DFT results

crystal; case; theory; remark; log10 of net reaction events per site per second at 150 °C, disregarding competing reactions; log10 of net reaction events per site per second at 250 °C, disregarding competing reactions; log10 of net reaction events per site per second at 350 °C, disregarding competing reactions
bare Ru(0001); "reaction Al(iBu)3 → C12H26Al* + H* (by C-H scission; Al(iBu)3 = triisobutylaluminium) at a full inhibitor layer of aniline (bound by aniline → C6H6N* + ½ H2; 1.9 per nm²), 1.57 nm² cell, gas at 10 Pa"; transition-state theory on rev-vdW-DF2//r²SCAN+rVV10; "not checked against measurements; assumes that the H is carried off; with estimated vibrations"; -1.5; 1.3; 2.3
clean tungsten (110) surface; "reaction Hf(NMe2)4 → C8H23HfN4* + H* (by C-H scission; Hf(NMe2)4 = tetrakis(dimethylamido)hafnium) at a full inhibitor layer of (dimethylamino)dimethyl(3,3,3-trifluoropropyl)silane (bound by SiMe2(C2H4CF3)(NMe2) → SiC6H13NF3* + CH3*; 1.3 per nm²), less one molecule per cell,, at a gas pressure of 10 Pa, in a 1.48 nm² simulation cell"; transition-state theory on r²SCAN+rVV10; "not checked against measurements; with estimated vibrations"; 4.1; 4.1; 4.0
clean TiN(100) surface; "reaction [C4H9S]* + AlH3(NMe3) → H* + [C4H9S]AlH2(NMe3) (AlH3(NMe3) = trihydrido(trimethylamine)aluminium) at a full inhibitor layer of butanethiol (bound by BuSH → C4H9S* + ½ H2; 5.6 per nm²), less one molecule per cell,, at a gas pressure of 10 Pa, in a 1.78 nm² simulation cell"; transition-state theory on rev-vdW-DF2//r²SCAN+rVV10; "not checked against measurements; from a constrained structure, not a true saddle; its electronic state is in doubt; the products lie above the transition state; the reference layer relaxed to a lower form; the separated products may be too high; the top may be a constrained point on the way into the layer; with estimated vibrations"; -4.9; -3.6; -3.0
amorphous HfO2 film surface with an areal OH density of 6.7/nm²; "reaction O-[C3H9Si]* + ZrCl4 → O-ZrCl3* + [C3H9Si]Cl at a full inhibitor layer of (dimethylamino)trimethylsilane (bound by SiMe3(NMe2) + H* → SiC3H9* + C2H7N; 2.5 per nm²), less one molecule per cell,, at a gas pressure of 10 Pa, in a 1.19 nm² simulation cell"; transition-state theory on HSE06-D3(BJ)//r²SCAN+rVV10; "not checked against measurements; one patch of a glass that a learned potential made; with estimated vibrations"; -15.0; -9.7; -6.0
clean copper (111) surface; "reaction HfCp2Me2 → HfC11H13* + CH3* (HfCp2Me2 = bis(cyclopentadienyl)dimethylhafnium) at a full inhibitor layer of pyridine (bound by pyridine → C5H4N* + ½ H2; 4.7 per nm²), less one molecule per cell,, at a gas pressure of 10 Pa, in a 1.48 nm² simulation cell"; transition-state theory on r²SCAN+rVV10; "not checked against measurements; a surface atom is drawn up, over an unknown barrier; from a constrained structure, not a true saddle; the final products' energy is unknown; with estimated vibrations"; -39.1; -32.0; -27.2
amorphous SiO2 film surface with an areal OH density of 4.1/nm²; "reaction [C2H3O2]* + Ru(acac)3 → acac* + [C2H3O2]Ru(acac)2 (Ru(acac)3 = tris(acetylacetonato)ruthenium) at a full inhibitor layer of acetic acid (bound by AcOH + OH* → C2H3O2* + H2O; 3.4 per nm²), less one molecule per cell,, at a gas pressure of 10 Pa, in a 1.45 nm² simulation cell"; transition-state theory on rev-vdW-DF2//r²SCAN+rVV10; "not checked against measurements; crowded by its periodic images; one patch of a glass that a learned potential made; the slab has a lower form; with estimated vibrations"; -19.7; -17.0; -15.0
non-crystalline Si3N4 with 4.3 surface NH2 and 4.3 surface NH per square nanometer; "reaction [C2H4S2]H* + Ru(EtCp)2 → [C2H4S2]Ru(EtCp)* + EtCpH (Ru(EtCp)2 = bis(ethylcyclopentadienyl)ruthenium) at a full inhibitor layer of 1,2-ethanedithiol (bound by ethanedithiol + NH2* → C2H5S2* + NH3; 3.4 per nm²), less one molecule per cell,, at a gas pressure of 10 Pa, in a 1.16 nm² simulation cell"; transition-state theory on optB88-vdW//r²SCAN+rVV10; "not checked against measurements; a lower path may exist; its edge-sharing tetrahedra may be unusually reactive; one patch of a glass that a learned potential made; the product can fall back, so it assumes a further step that takes 1 s; the reference layer relaxed to a lower form; the slab has a lower form; with estimated vibrations"; -8.2; -9.4; -8.1